crystal, space group, measured, method, result
Rb₂VI₂Cl₄, "I4/mmm, no. 139", -, r2SCAN+U+rVV10 shifted to the HSE06 gap, n(0) 2.13; optical dielectric constant 4.55; index of refraction at 589 nm 1.83; long-wavelength birefringence 0.174; birefringence at 589 nm 0.325; threshold energy for direct absorption of 1 per micrometer 1.56 eV
PtP₂O₆F₂, "P-3, no. 147", -, r2SCAN+rVV10 shifted to the HSE06 gap, n(0) 1.79; optical dielectric constant 3.20; index of refraction at 589 nm 1.83; long-wavelength birefringence 0.091; birefringence at 589 nm 0.105; Abbe number Vd 30
LaBiO2Cl2, P4mm, -, r2SCAN shifted to the HSE06 gap + SOC, n(0) 2.20; optical dielectric constant 4.85; index of refraction at 589 nm 2.28; long-wavelength birefringence 0.104; birefringence at 589 nm 0.117; Abbe number Vd 19
Cs2CuCl7, I4/mmm, -, r2SCAN+rVV10 shifted to the HSE06 gap, n(0) 2.27; optical dielectric constant 5.16; index of refraction at 589 nm 2.54; long-wavelength birefringence 0.059; birefringence at 589 nm 0.389; threshold energy for direct absorption of 1 per micrometer 1.78 eV
raspite (PbWO4), P21/c, "refractive index 2.27 (raspite, at 589 nm); PbWO4 (I41/a): electronic permittivity 4.3 (single crystal, in the basal plane, 293 K, infrared reflectivity oscillator fit); PbWO4 (stolzite, I41/a): size of the birefringence 0.08 (at 589 nm)", r2SCAN shifted to the HSE06 gap, n(0) 2.21; optical dielectric constant 4.87; index of refraction at 589 nm 2.28; long-wavelength birefringence 0.090; birefringence at 589 nm 0.104; Abbe number Vd 22
K2MnGeCl6, P-1, -, r2SCAN+U+rVV10 shifted to the HSE06 gap, n(0) 1.91; optical dielectric constant 3.63; index of refraction at 589 nm 1.97; long-wavelength birefringence 0.018; birefringence at 589 nm 0.024; Abbe number Vd 18
HgInTeI, P3m1, -, r2SCAN+rVV10 shifted to the HSE06 gap, n(0) 2.78; optical dielectric constant 7.72; index of refraction at 589 nm 3.24; long-wavelength birefringence 0.245; birefringence at 589 nm 0.444; threshold energy for direct absorption of 1 per micrometer 1.59 eV
Ra3CoNb2O9, P-3m1, -, r2SCAN+U shifted to the HSE06 gap, n(0) 2.18; optical dielectric constant 4.76; index of refraction at 589 nm 2.25; long-wavelength birefringence 0.022; birefringence at 589 nm 0.025; Abbe number Vd 24
Sm₂(CN₂)NCl, "Cmmm, no. 65", -, r2SCAN shifted to the HSE06 gap, n(0) 2.17; optical dielectric constant 4.72; index of refraction at 589 nm 2.25; long-wavelength birefringence 0.114; birefringence at 589 nm 0.125; Abbe number Vd 20
AgTeO₂(NO₃), "Pbcn, no. 60", -, r2SCAN shifted to the HSE06 gap, n(0) 2.00; optical dielectric constant 4.00; index of refraction at 589 nm 2.06; long-wavelength birefringence 0.033; birefringence at 589 nm 0.033; Abbe number Vd 21
Cs2SrNb2O7, C2/m, -, r2SCAN shifted to the HSE06 gap, n(0) 2.04; optical dielectric constant 4.17; index of refraction at 589 nm 2.10; long-wavelength birefringence 0.071; birefringence at 589 nm 0.074; Abbe number Vd 25
Sr₄Ti₃MoO₁₂, "C2/m, no. 12", -, r2SCAN+U shifted to the HSE06 gap, n(0) 2.42; optical dielectric constant 5.85; index of refraction at 589 nm 3.72; long-wavelength birefringence 0.038; birefringence at 589 nm 0.951; threshold energy for direct absorption of 1 per micrometer 2.00 eV
Ca(OH)F, Pmn21, -, r2SCAN shifted to the HSE06 gap, n(0) 1.51; optical dielectric constant 2.28; index of refraction at 589 nm 1.52; long-wavelength birefringence 0.005; birefringence at 589 nm 0.007; Abbe number Vd 75
CuAl5Te8, F-43m, -, r2SCAN shifted to the HSE06 gap + SOC, n(0) 3.22; optical dielectric constant 10.4; index of refraction at 589 nm 3.46; threshold energy for direct absorption of 1 per micrometer 0.91 eV; calculated absorption edge offset above Eg 0.21 eV; threshold energy for direct absorption of 10 per micrometer 2.64 eV
PtGe₂Te₂Se₂, "C2/m, no. 12", -, r2SCAN+rVV10 shifted to the HSE06 gap, n(0) 4.33; optical dielectric constant 18.8; index of refraction at 589 nm 4.80; long-wavelength birefringence 1.352; birefringence at 589 nm 0.796; threshold energy for direct absorption of 1 per micrometer 0.57 eV
C13H10BrN5O8, P1, -, r2SCAN+rVV10 shifted to the HSE06 gap, n(0) 1.90; optical dielectric constant 3.60; index of refraction at 589 nm 2.03; long-wavelength birefringence 0.608; birefringence at 589 nm 0.786; Abbe number Vd 5.7
Mg₂Nb₂VO₈, "C2/c, no. 15", -, r2SCAN+U shifted to the HSE06 gap, n(0) 2.22; optical dielectric constant 4.93; index of refraction at 589 nm 2.70; long-wavelength birefringence 0.052; birefringence at 589 nm 0.256; threshold energy for direct absorption of 1 per micrometer 2.02 eV
Sr₃LuIrO₆, "R-3c, no. 167", -, r2SCAN shifted to the HSE06 gap, n(0) 2.08; optical dielectric constant 4.34; index of refraction at 589 nm 2.14; long-wavelength birefringence 0.136; birefringence at 589 nm 0.158; Abbe number Vd 26
KAcZn₂H₈, "P-3, no. 147", -, r2SCAN shifted to the HSE06 gap, n(0) 1.89; optical dielectric constant 3.56; index of refraction at 589 nm 1.95; long-wavelength birefringence 0.048; birefringence at 589 nm 0.066; Abbe number Vd 18
Ba2MnSi2O7Cl, P4bm, -, r2SCAN+U shifted to the HSE06 gap, n(0) 1.77; optical dielectric constant 3.15; index of refraction at 589 nm 1.80; long-wavelength birefringence 0.038; birefringence at 589 nm 0.045; Abbe number Vd 41
Cs₃Y₃NpSe₈, "R-3m, no. 166", -, r2SCAN+rVV10 shifted to the HSE06 gap, n(0) 2.23; optical dielectric constant 4.95; index of refraction at 589 nm 2.37; long-wavelength birefringence 0.127; birefringence at 589 nm 0.194; threshold energy for direct absorption of 1 per micrometer 2.54 eV
CuPdP₂O₇, "C2/c, no. 15", -, r2SCAN shifted to the HSE06 gap, n(0) 1.82; optical dielectric constant 3.31; index of refraction at 589 nm 1.87; long-wavelength birefringence 0.091; birefringence at 589 nm 0.107; Abbe number Vd 21
NaLi₂VS₄, "I-42m, no. 121", -, r2SCAN shifted to the HSE06 gap, n(0) 2.30; optical dielectric constant 5.27; index of refraction at 589 nm 2.57; long-wavelength birefringence 0.016; birefringence at 589 nm 0.036; threshold energy for direct absorption of 1 per micrometer 2.70 eV
KHg(CN)₂Cl·H₂O, "Pnma, no. 62", -, r2SCAN+rVV10 shifted to the HSE06 gap, n(0) 1.70; optical dielectric constant 2.89; index of refraction at 589 nm 1.73; long-wavelength birefringence 0.154; birefringence at 589 nm 0.150; Abbe number Vd 30
LiScGeS₃, "P2₁/m, no. 11", -, r2SCAN+rVV10 shifted to the HSE06 gap, n(0) 2.71; optical dielectric constant 7.34; index of refraction at 589 nm 3.02; long-wavelength birefringence 0.258; birefringence at 589 nm 0.436; threshold energy for direct absorption of 1 per micrometer 1.96 eV
Sr₂V₃O₈(OH), "P2₁/m, no. 11", -, r2SCAN+U shifted to the HSE06 gap, n(0) 1.97; optical dielectric constant 3.87; index of refraction at 589 nm 2.02; long-wavelength birefringence 0.097; birefringence at 589 nm 0.106; Abbe number Vd 28
NaAlMo₂O₈, "C2/c, no. 15", -, r2SCAN shifted to the HSE06 gap, n(0) 1.91; optical dielectric constant 3.64; index of refraction at 589 nm 1.95; long-wavelength birefringence 0.038; birefringence at 589 nm 0.040; Abbe number Vd 30
K3Np2TiS6, C2/m, -, r2SCAN shifted to the HSE06 gap, n(0) 2.61; optical dielectric constant 6.82; index of refraction at 589 nm 1.63; long-wavelength birefringence 0.914; birefringence at 589 nm 1.270; threshold energy for direct absorption of 1 per micrometer 1.38 eV
C₆H₁₂N₄O₆, "P2₁/c, no. 14", -, r2SCAN+rVV10 shifted to the HSE06 gap, n(0) 1.61; optical dielectric constant 2.59; index of refraction at 589 nm 1.64; long-wavelength birefringence 0.180; birefringence at 589 nm 0.190; Abbe number Vd 30
MgFeTi4O10, Amm2, -, r2SCAN+U shifted to the HSE06 gap, n(0) 2.21; optical dielectric constant 4.87; index of refraction at 589 nm 2.34; long-wavelength birefringence 0.102; birefringence at 589 nm 0.124; threshold energy for direct absorption of 1 per micrometer 2.02 eV
Sr₃Ca₂Bi₄, "P2₁/c, no. 14", -, r2SCAN shifted to the HSE06 gap + SOC, n(0) 4.02; optical dielectric constant 16.1; index of refraction at 589 nm 3.81; long-wavelength birefringence 0.614; birefringence at 589 nm 0.244; threshold energy for direct absorption of 1 per micrometer 0.41 eV
Rb2UO2I4, C2/m, -, r2SCAN+rVV10 shifted to the HSE06 gap, n(0) 1.91; optical dielectric constant 3.66; index of refraction at 589 nm 2.04; long-wavelength birefringence 0.186; birefringence at 589 nm 0.334; threshold energy for direct absorption of 1 per micrometer 2.52 eV